Calculated properties

Task: estimate the transition-state theory on optB88-vdW//r2SCAN+rVV10 result for the reaction MoCl5 → MoCl4* + Cl* at a full inhibitor layer of acetic acid (bound by AcOH + OH* → C2H3O2* + H2O; 4.1 per nm²) on amorphous MoO₃ surface bearing 4.1 OH groups per square nanometer, a model of the native oxide on Mo metal (10 Pa gas pressure, 1.46 nm² cell) (remark: not checked against measurements; a product has no bond to the surface, and might desorb; a structure isn't fully relaxed; from a constrained structure, not a true saddle; may be too low, as electrons probably enter the slab's coarsely sampled conduction band; one patch of a glass that a learned potential made; the reference layer relaxed to a lower form; the top may be a constrained point on the way into the layer; with estimated vibrations).
Answer: decadic logarithm of the reverse reaction rate constant, k in s⁻¹, at 400 °C 6.2

Task: estimate the transition-state theory on optB88-vdW//r2SCAN+rVV10 result for the reaction [C4H9S]* + MoCl5 → Cl* + [C4H9S]MoCl4 at a full inhibitor layer of butanethiol (bound by BuSH → C4H9S* + ½ H2; 5.3 per nm²) on O-precovered W(110) (θ = 0.5 ML, threefold hollows, 2×1 structure) (10 Pa gas pressure, 1.70 nm² cell) (remark: not checked against measurements; a higher saddle may lie on the way; an inhibitor lifts off the surface, over an unknown barrier; each molecule is taken to wait as the bound ion; from a constrained structure, not a true saddle; with estimated vibrations).
Answer: decadic logarithm of the reverse reaction rate constant, k in s⁻¹, at 400 °C -0.2 and log10 of the reactive uptake coefficient at 400 °C -8.2

Task: estimate the transition-state theory on r2SCAN+rVV10 result for the reaction C3H9Si* → CH3* + C2H6Si* at a full inhibitor layer of (dimethylamino)trimethylsilane (bound by SiMe3(NMe2) → SiC3H9* + C2H6N*; 1.3 per nm²) on bare (001) face of TiSi₂ in the C54 structure (Strukturbericht notation) (1.57 nm² of surface per supercell) (remark: this method missed its lab check on layers' densities and losses; the products may lie far above their lowest places; the slab has a lower form; with estimated vibrations).
Answer: decadic logarithm of the reverse reaction rate constant, k in s⁻¹, at 250 °C 9.0

Task: estimate the transition-state theory on r2SCAN+rVV10 result for the reaction Mo(CO)6 → Mo(CO)5* + CO* on bare CoSi2(111), ending in a Si-Co-Si trilayer (1.10 nm² cell, gas at 10 Pa) (remark: this method missed its lab check on sticking probabilities; a higher saddle may lie on the way; a lower, reacted state exists; other bonds change too).
Answer: decadic logarithm of the reverse reaction rate constant, k in s⁻¹, at 250 °C 2.0

Q: What does transition-state theory on optB88-vdW//r2SCAN+rVV10 give for the reaction Mo(NMe2)3* + H2 → MoH(NMe2)2* + HNMe2 on AlN(0001), with NH2 on three in four of the top Al atoms and NH3 on the rest, carrying the product of N-H* + Mo(NMe2)4 → N-Mo(NMe2)3* + HNMe2 (10 Pa gas pressure, 1.00 nm² cell) (remark: not checked against measurements; the polar slab has an unscreened field; the precursor's own reaction is doubtful; the reference surface relaxed to a lower form)?
A: The decadic logarithm of the reverse reaction rate constant, k in s⁻¹, at 250 °C is 9.2.

Task: estimate the transition-state theory on rev-vdW-DF2//r2SCAN+rVV10 result for the reaction RuO4 → RuO3(Cl)* + O* (insertion of its Ru=O into the surface's bond to Cl, with what it took from the surface in brackets, in which further bonds part too) on Cu(100) with 0.5 ML Cl in fourfold hollows, c(2×2) (10 Pa gas pressure, 1.01 nm² cell) (remark: this method missed its lab check on sticking probabilities; a higher saddle may lie on the way; other bonds change too; the saddle may be that of another motion).
Answer: decadic logarithm of the reverse reaction rate constant, k in s⁻¹, at 250 °C 1.7

Task: estimate the transition-state theory on ωB97M-V//r2SCAN+rVV10 result for the reaction F* + HfCl4 → Cl* + HfFCl3 at a full inhibitor layer of aniline (bound by aniline → aniline*; 0.9 per nm²) on amorphous Al₂O₃ bearing 7.2 fluorine atoms per square nanometer (10 Pa gas pressure, 1.11 nm² cell) (remark: not checked against measurements; in the adsorbed product the ligand only bridges to the surface; one patch of a glass that a learned potential made; the slab has a lower form; with estimated vibrations).
Answer: decadic logarithm of the reverse reaction rate constant, k in s⁻¹, at 250 °C 10.1, EA (Arrhenius) for volatile product desorption at 250 °C 1.37 eV and common logarithm of k_des in s⁻¹ for the volatile product at 250 °C 4.5

Task: estimate the transition-state theory on optB88-vdW//r2SCAN+rVV10 result for the reaction O-H* + Hf(NMe2)4 → O-Hf(NMe2)3* + HNMe2 (Hf(NMe2)4 = tetrakis(dimethylamido)hafnium) at a full inhibitor layer of CF3C2H4SH (bound by CF3C2H4SH + OH* → C3H4SF3* + H2O; 3.3 per nm²), less one molecule per cell, on amorphous HfO2 with 6.7 OH per nm² (1.19 nm² cell, gas at 10 Pa) (remark: not checked against measurements; from a constrained structure, not a true saddle; one patch of a glass that a learned potential made; with estimated vibrations).
Answer: decadic logarithm of the reverse reaction rate constant, k in s⁻¹, at 250 °C 7.3

Task: estimate the transition-state theory on HSE06-D3(BJ)//r2SCAN+rVV10 result for the reaction [C4H9S]* + MoCl5 → Cl* + [C4H9S]MoCl4 at a full inhibitor layer of butanethiol (bound by BuSH + OH* → C4H9S* + H2O; 5.7 per nm²) on wurtzite CoO(0001) with 5.7 bridging OH per nm² (a model of cobalt's native oxide) (1.40 nm² cell, gas at 10 Pa) (remark: not checked against measurements; from a constrained structure, not a true saddle; in the adsorbed product the ligand only bridges to the surface; its electronic state is in doubt; other bonds change too; the top may be a constrained point on the way into the layer; with estimated vibrations).
Answer: decadic logarithm of the reverse reaction rate constant, k in s⁻¹, at 400 °C 6.1

Q: What does transition-state theory on r2SCAN+rVV10 give for the reaction Si-H* + MoF6 → Si-F* + MoHF5 on Si₀.₅Ge₀.₅(100)(2×1) at 1 ML H coverage (one H on each dimer atom) (10 Pa gas pressure, 1.22 nm² cell) (remark: this method missed its lab check on sticking probabilities; one random arrangement of the alloy; the path was followed in a higher electronic state)?
A: The decadic logarithm of the reverse reaction rate constant, k in s⁻¹, at 250 °C is 7.6 and the log10 of the reactive uptake coefficient at 250 °C is -7.4.

Q: What does transition-state theory on r2SCAN+rVV10 give for the reaction MoOCl(μ-O)* + H2 → MoHCl(OH)(μ-O)* on Si(100)-(2×1), with one H on each dimer atom, carrying the product of Si-H* + MoO2Cl2 → Si-MoO2Cl* + HCl (with one of its O inserted into a bond of the surface) (10 Pa gas pressure, 1.18 nm² cell) (remark: not checked against measurements; a barrierless path may exist; a spin crossing wasn't calculated; its electronic state is in doubt; the path runs on past a lower product; the path was followed in a higher electronic state; the precursor's own reaction is doubtful)?
A: The decadic logarithm of the reverse reaction rate constant, k in s⁻¹, at 250 °C is 1.5.

Task: estimate the transition-state theory on r2SCAN+rVV10 result for the reaction [C2H6N]* + HfCl4 → Cl* + [C2H6N]HfCl3 at a full inhibitor layer of bis(dimethylamino)dimethylsilane (bound by SiMe2(NMe2)2 → SiC4H12N* + C2H6N*; 1.3 per nm²) on bare cubic TaN(100), distorted (1.54 nm² cell, gas at 10 Pa) (remark: not checked against measurements; from a constrained structure, not a true saddle; in the adsorbed product the ligand only bridges to the surface; its electronic state is in doubt; the ideal slab's distortion is peculiar to this cell; the true top may be higher; with estimated vibrations).
Answer: decadic logarithm of the reverse reaction rate constant, k in s⁻¹, at 250 °C 12.2

Task: estimate the transition-state theory on optB88-vdW//r2SCAN+rVV10 result for the reaction Ru(C5H5)* + H2 → RuH(C5H5)* + H* (with that H on an atom that held the fragment) on amorphous Ta₂O₅ (4.7 OH/nm²) after O-H* + RuCp2 → O-Ru(C₅H₅)* + CpH (10 Pa gas pressure, 1.27 nm² cell) (remark: not checked against measurements; one patch of a glass that a learned potential made; the slab has a lower form).
Answer: decadic logarithm of the reverse reaction rate constant, k in s⁻¹, at 250 °C 6.6

Task: estimate the transition-state theory on r2SCAN+rVV10 result for the reaction Ru(dmbd)(CO)3 → Ru(dmbd)(CO)2* + CO (Ru(dmbd)(CO)3 = tricarbonyl(2,3-dimethylbutadiene)ruthenium) on NH-functionalized TiN(111) with all sites of the next N plane taken by NH (10 Pa gas pressure, 0.93 nm² cell) (remark: this method missed its lab check on sticking probabilities; a product has no bond to the surface, and might desorb; the saddle may be that of another motion).
Answer: decadic logarithm of the reverse reaction rate constant, k in s⁻¹, at 250 °C 9.8

Task: estimate the transition-state theory on HSE06-D3(BJ)//r2SCAN+rVV10 result for the reaction O-H* + Hf(OtBu)4 → O-Hf(OtBu)3* + tBuOH (Hf(OtBu)4 = tetrakis(tert-butoxo)hafnium) on amorphous InGaZnO4 with 6.9 OH per nm² (2.33 nm² cell, gas at 10 Pa) (remark: r2SCAN+rVV10 missed its lab check on sticking probabilities; one patch of a glass that a learned potential made; the slab has a lower form).
Answer: decadic logarithm of the reverse reaction rate constant, k in s⁻¹, at 250 °C 12.9 and log10 of the reactive uptake coefficient at 250 °C 0.0

Q: What does transition-state theory on rev-vdW-DF2//r2SCAN+rVV10 give for the reaction Ir(MeCp)(chd) → C12H14Ir* + H* (by C-H scission; Ir(MeCp)(chd) = (1,3-cyclohexadiene)(methylcyclopentadienyl)iridium) on clean (0001) surface of ruthenium (10 Pa gas pressure, 1.01 nm² cell) (remark: this method missed its lab check on sticking probabilities; a higher saddle may lie on the way; crowded by its periodic images; with estimated vibrations)?
A: The decadic logarithm of the reverse reaction rate constant, k in s⁻¹, at 250 °C is 1.1 and the log10 of the reactive uptake coefficient at 250 °C is 0.0.

Q: What does transition-state theory on rev-vdW-DF2//r2SCAN+rVV10 give for the reaction Mo(NMe2)3* + H2 → MoH(NMe2)2* + HNMe2 on methylated amorphous SiO2 (a model of SiOCH), with 2.8 Si-CH3 and 1.4 OH per nm², carrying the product of O-H* + Mo(NMe2)4 → O-Mo(NMe2)3* + HNMe2 (10 Pa gas pressure, 1.45 nm² cell) (remark: not checked against measurements; a structure isn't fully relaxed; one patch of a glass that a learned potential made; the reference surface isn't in its lowest form; the reference surface relaxed to a lower form; the slab may have a lower form)?
A: The decadic logarithm of the reverse reaction rate constant, k in s⁻¹, at 250 °C is 4.7, the EA (Arrhenius) for volatile product desorption at 250 °C is 0.63 eV and the common logarithm of k_des in s⁻¹ for the volatile product at 250 °C is 11.2.

Task: estimate the transition-state theory on optB88-vdW//r2SCAN+rVV10 result for the reaction O-H* + MoF6 → O-MoF5* + HF on hydroxylated rutile SnO₂(110) carrying 4.7 terminal OH per nm² and 4.7 bridging OH per nm² (10 Pa gas pressure, 1.29 nm² cell) (remark: r2SCAN+rVV10 missed its lab check on sticking probabilities; a lower path may exist; a proton moves first, over the path's highest saddle; other bonds change too; sensitive to the slab's thickness).
Answer: decadic logarithm of the reverse reaction rate constant, k in s⁻¹, at 250 °C 10.0 and log10 of the reactive uptake coefficient at 250 °C -2.4

Q: What does transition-state theory on r2SCAN+rVV10 give for the reaction CoCp2 → C10H9Co* + H* (by C-H scission; CoCp2 = bis(cyclopentadienyl)cobalt) on clean (110) surface of molybdenum (10 Pa gas pressure, 1.12 nm² cell) (remark: this method missed its lab check on sticking probabilities; crowded by its periodic images)?
A: The decadic logarithm of the reverse reaction rate constant, k in s⁻¹, at 250 °C is 3.7 and the log10 of the reactive uptake coefficient at 250 °C is 0.0.

Task: estimate the transition-state theory on rev-vdW-DF2//r2SCAN+rVV10 result for the reaction [C4H9S]* + MoCl5 → Cl* + [C4H9S]MoCl4 at a full inhibitor layer of butanethiol (bound by BuSH → C4H9S* + ½ H2; 6.1 per nm²) on clean (0001) surface of cobalt (10 Pa gas pressure, 1.47 nm² cell) (remark: not checked against measurements; a higher saddle may lie on the way; an inhibitor lifts off the surface, over an unknown barrier; from a constrained structure, not a true saddle; includes a rearrangement of the surface; the top may be a constrained point on the way into the layer; with estimated vibrations).
Answer: decadic logarithm of the reverse reaction rate constant, k in s⁻¹, at 400 °C -2.4 and log10 of the reactive uptake coefficient at 400 °C -20.4

Q: What does transition-state theory on r2SCAN+rVV10 give for the reaction C4H9S* → C4H9* + S* at a full inhibitor layer of butanethiol (bound by BuSH → C4H9S* + ½ H2; 6.5 per nm²) on NiAl(110) (clean surface) (0.92 nm² of surface per supercell) (remark: this method missed its lab check on layers' densities and losses; the products may lie far above their lowest places; with estimated vibrations)?
A: The decadic logarithm of the reverse reaction rate constant, k in s⁻¹, at 250 °C is 9.6.

Task: estimate the transition-state theory on rev-vdW-DF2//r2SCAN+rVV10 result for the reaction O-H* + HfCp2Cl2 → O-Hf(C5H5)2Cl* + HCl (HfCp2Cl2 = dichlorobis(cyclopentadienyl)hafnium) on disordered RuO2 layer on Ru(0001), with 3.8 OH per nm² (a model of ruthenium's native oxide) (1.57 nm² cell, gas at 10 Pa) (remark: this method missed its lab check on sticking probabilities; a lower path may exist; its electronic state is in doubt; one patch of a glass that a learned potential made).
Answer: decadic logarithm of the reverse reaction rate constant, k in s⁻¹, at 250 °C 9.8 and log10 of the reactive uptake coefficient at 250 °C -0.3

Q: What does transition-state theory on rev-vdW-DF2//r2SCAN+rVV10 give for the reaction C5H14NSi* → CH2* + C4H12NSi* at a full inhibitor layer of (dimethylamino)trimethylsilane (bound by SiMe3(NMe2) → SiC5H14N* + ½ H2; 0.9 per nm²) on clean NiSi(010) (Pnma setting, b the shortest axis) (1.13 nm² of surface per supercell) (remark: r2SCAN+rVV10 missed its lab check on layers' densities and losses; the products may lie far above their lowest places; the slab has a lower form; with estimated vibrations)?
A: The decadic logarithm of the reverse reaction rate constant, k in s⁻¹, at 250 °C is 4.5.

Q: What does transition-state theory on rev-vdW-DF2//r2SCAN+rVV10 give for the reaction C4H9S* → C4H9* + S* at a full inhibitor layer of butanethiol (bound by BuSH → C4H9S* + ½ H2; 5.7 per nm²) on clean (111) surface of iridium (1.59 nm² of surface per supercell) (remark: r2SCAN+rVV10 missed its lab check on layers' densities and losses; the products may lie far above their lowest places; with estimated vibrations)?
A: The decadic logarithm of the reverse reaction rate constant, k in s⁻¹, at 250 °C is 7.9.

Q: What does transition-state theory on HSE06-D3(BJ)//r2SCAN+rVV10 give for the reaction Si-H* + MoF6 → Si-F* + MoHF5 on Si-H/NH-terminated β-Si₃N₄(0001) (6.0 and 6.0 nm⁻², respectively) (10 Pa gas pressure, 1.50 nm² cell) (remark: r2SCAN+rVV10 missed its lab check on sticking probabilities)?
A: The decadic logarithm of the reverse reaction rate constant, k in s⁻¹, at 250 °C is -0.8 and the log10 of the reactive uptake coefficient at 250 °C is -8.7.